Computed values

Task: estimate the r²SCAN+rVV10//rev-vdW-DF2 result for cyclo[C(CH2CH3)(SiCl2)CHCHCHCH] adsorbed on Co/Si-terminated CoSi2(110) (remark: the same calculation in rev-vdW-DF2 missed its lab check).
Answer: E<sub>f</sub> (vs. CH<sub>4</sub>(g), SiH<sub>4</sub>(g), HCl(g), H<sub>2</sub>(g)) 4.09 eV

Q: What does r²SCAN+rVV10//rev-vdW-DF2 give for NH on Ru(10-15) in the presence of 8.9 nm⁻² of preadsorbed NH (1.35 nm² cell) (remark: the same calculation in rev-vdW-DF2 missed its lab check on clean surfaces; the layer rearranges into a higher form than its reference, and a lower one may exist)?
A: The formation energy referenced to gas-phase NH<sub>3</sub> and H<sub>2</sub> is 0.22 eV and the E<sub>ads</sub> − E<sub>ads</sub>(clean surface), positive if weaker is 0.92 eV.

Q: What does rev-vdW-DF2 give for an atomic H adsorbate on the Si termination of Mo<sub>3</sub>Si(110) after preadsorption of PF<sub>3</sub> to a surface density of 3.7 per nm² (1.35 nm² cell) (remark: this method missed its lab check on clean surfaces)?
A: The H<sub>2</sub>(g)-referenced formation energy is -0.16 eV and the E<sub>ads</sub> − E<sub>ads</sub>(clean surface), positive if weaker is -0.07 eV.

Task: estimate the RPBE//rev-vdW-DF2 result for CCCHO/Rh(100) (remark: the same calculation in rev-vdW-DF2 missed its lab check).
Answer: formation energy taking CH<sub>4</sub>(g), H<sub>2</sub>O(g) and H<sub>2</sub>(g) as reference states 4.96 eV